Simulation summary

ε-Cu3Sn in Pmmn (+0.75% biaxial strain in the (001) plane) was studied in LDA, where its density of states within about 0.2 eV of the Fermi level equals 0.257 states/eV per atom, its energy relative to the unstrained cell equals 0.617 meV/atom and its mean in-plane stress, positive in tension equals 1.211 GPa.